DFT results

With r2SCAN+rVV10, we obtain for a (100) slab of beta-Cl$_{3}$CrRb (t$_{film}$ = 6.0 Å) (remark: not the ground state) an E$_{vac}$ − E$_{VBM}$ of 3.71 eV.
Calculations on a (100) slab of CuLaS$_{2}$ (Pnma) (t$_{film}$ = 14.3 Å) with vdW-DF-C09 yield an E$_{vac}$ − E$_{VBM}$ of 5.10 eV.
With WC, we obtain for a (110) slab of Al$_{2}$SSi (I$\bar{4}$2d) (t$_{film}$ = 7.8 Å) an E$_{vac}$ − E$_{VBM}$ of 5.00 eV.
With r2SCAN+D3(BJ)-ATM, we obtain for a (110) slab of vacancy-ordered double perovskite rubidium hexabromopalladate (Fm$\bar{3}$m) (t$_{film}$ = 14.6 Å) an E$_{vac}$ − E$_{VBM}$ of 6.70 eV.
Calculations on a (010) slab of MgO$_{4}$SnZn$_{2}$ (Cm) (t$_{film}$ = 5.0 Å) with SG4 yield an E$_{vac}$ − E$_{VBM}$ of 4.57 eV.
With PBEsol+D3(BJ), we obtain for a (11$\bar{2}$0) slab of CsLaTe$_{2}$ (R3m) (t$_{film}$ = 4.7 Å) an E$_{vac}$ − E$_{VBM}$ of 4.68 eV.
Calculations on a film, in (100) orientation, of AsBa$_{2}$MgSb (approximately 10 Å thick, indexed in the unit cell of the ordered structure) with LDA yield an E$_{vac}$ − E$_{VBM}$ of 3.74 eV.
Calculations on a (100) slab of ordered In$_{0.6}$Ga$_{0.4}$P (C2) (t$_{film}$ = 9.0 Å) with PBEsol yield an E$_{vac}$ − E$_{VBM}$ of 4.67 eV.
Calculations on a (110) slab of AgHfInS$_{3}$ (Cmcm) (t$_{film}$ = 10.5 Å) with PBEsol yield an E$_{vac}$ − E$_{VBM}$ of 5.19 eV.
With r2SCAN+rVV10, we obtain for a freestanding sheet of germanium selenide (remark: doubtful) an E$_{vac}$ − E$_{VBM}$ of 5.95 eV.
Calculations on a (010) slab of AlGaS$_{3}$ (Pnma) (t$_{film}$ = 7.1 Å) with SCAN yield an E$_{vac}$ − E$_{VBM}$ of 6.97 eV.
With HSE06, we obtain for a (11$\bar{2}$0) slab of MgPb$_{2}$S$_{3}$ (P$\bar{3}$m1) (t$_{film}$ = 12.0 Å) (remark: doubtful: the cells may differ in a second way, such as a distortion that only some of them made, so their differences needn't come from the stated change) an E$_{vac}$ − E$_{VBM}$ of 5.38 eV.
Calculations on the (100) surface of Ag2SiSe3 (Cmc21) (12.0 Å film) with HLE16 yield an E$_{vac}$ − E$_{VBM}$ of 6.96 eV.
Calculations on a (101) slab of Ga$_{2}$O$_{6}$Sr$_{3}$ (I4/mmm) (t$_{film}$ = 3.8 Å) with PBEsol yield an E$_{vac}$ − E$_{VBM}$ of 5.23 eV.
With PBEsol, we obtain for a (110) slab of IK$_{2}$O$_{6}$Y (Fm$\bar{3}$m) (t$_{film}$ = 5.8 Å) an E$_{vac}$ − E$_{VBM}$ of 5.76 eV.
With rVV10, we obtain for a sheet of V2O5 (P21/c) (2 layers) an E$_{vac}$ − E$_{VBM}$ of 8.81 eV.
With PBEsol, we obtain for a (010) slab of silicon disulfide (Pna2$_{1}$) (t$_{film}$ = 11.6 Å) an E$_{vac}$ − E$_{VBM}$ of 6.63 eV.
With r2SCAN, we obtain for a (001) slab of AsNaS$_{2}$ (C2/c) (t$_{film}$ = 5.5 Å) an E$_{vac}$ − E$_{VBM}$ of 5.42 eV.
Calculations on a (010) slab of AgAuK$_{2}$S$_{2}$ (C2/m) (t$_{film}$ = 12.6 Å) with r2SCAN yield an E$_{vac}$ − E$_{VBM}$ of 4.78 eV.
Calculations on a sheet of Hf2ZrTi2S10 (C2/m) (1 layer) with HSE06+D3(BJ) yield an E$_{vac}$ − E$_{VBM}$ of 6.75 eV.
Calculations on a (100) slab of CaCu$_{2}$GeSe$_{4}$ (I$\bar{4}$2m) (t$_{film}$ = 12.2 Å) with PBEsol yield an E$_{vac}$ − E$_{VBM}$ of 4.79 eV.
With r2SCAN, we obtain for a (010) slab of LuO$_{4}$Y (Cm) (t$_{film}$ = 7.3 Å) an E$_{vac}$ − E$_{VBM}$ of 4.42 eV.
With r2SCAN+rVV10, we obtain for a (100) slab of AlB$_{5}$N$_{6}$ (C2) (t$_{film}$ = 7.9 Å) an E$_{vac}$ − E$_{VBM}$ of 7.09 eV.
With HSE06, we obtain for a film, in (001) orientation, of CaH$_{4}$Pt (around 10 Å in thickness, indices relative to the ordered structure's axes, outermost H exchanged for F) an E$_{vac}$ − E$_{VBM}$ of 5.40 eV.
With r2SCAN+SOC, we obtain for a (100) slab of SrTe$_{2}$ (I4/mcm) (t$_{film}$ = 6.9 Å) an E$_{vac}$ − E$_{VBM}$ of 5.22 eV.
Calculations on a (100) slab of AuPSr (Immm) (t$_{film}$ = 4.3 Å) with PBEsol yield an E$_{vac}$ − E$_{VBM}$ of 3.76 eV.
Calculations on a (0001) slab of magnesium boron nitride (P6$_{3}$/m) (t$_{film}$ = 8.9 Å) with r2SCAN yield an E$_{vac}$ − E$_{VBM}$ of 5.03 eV.
With BEEF-vdW, we obtain for a (010) slab of AgInSe$_{3}$Zn (Cm) (t$_{film}$ = 4.1 Å) an E$_{vac}$ − E$_{VBM}$ of 5.73 eV.
With rSCAN, we obtain for the (10-11) surface of Cs2Sb2Al2O7 (P-3m1) (8.7 Å film) an E$_{vac}$ − E$_{VBM}$ of 4.58 eV.
With LDA, we obtain for a (010) slab of Mg$_{2}$Te$_{3}$Zn (Cc) (t$_{film}$ = 20.1 Å) an E$_{vac}$ − E$_{VBM}$ of 5.84 eV.
Calculations on the (110) surface of SrHN (I4mm) (13.2 Å film) with PBEsol yield an E$_{vac}$ − E$_{VBM}$ of 2.38 eV.
Calculations on the (100) surface of Mg2Zn3Te5 (I-4m2) (8.8 Å film) with r2SCAN yield an E$_{vac}$ − E$_{VBM}$ of 5.70 eV.